Computed values

Crystal	Space group	Method	Magnitude of the Ni quadrupole coupling constant [MHz]	Highest nuclear quadrupole resonance frequency of nickel [MHz]
tetragonal La₂NiPt₃Ga₄	#115	r²SCAN	8.63	4.32